Computed values

crystal, space group, case, method, remark, hole mass (harmonic mean over directions) [m_e]
AlGaInN3, P3m1, "(0001) biaxial strain, ε = +0.75%", r2SCAN meta-GGA, -, 0.589
phenacite-type germanium(IV) nitride, -, "(0001) biaxial strain, ε = +1%", BLYP, doubtful, 4.481
Zr3PtS8, R-3m, "-3% biaxial strain in the (11-20) plane, other dimensions held", DFT (PBE), doubtful: the gap is so narrow that the bands may be inverted, 0.514
ordered Ga0.75Al0.25As, Cm, "+4.5% [001] uniaxial strain, lateral dimensions fixed", DFT (PBEsol), doubtful: the gap is so narrow that the bands may be inverted, 0.093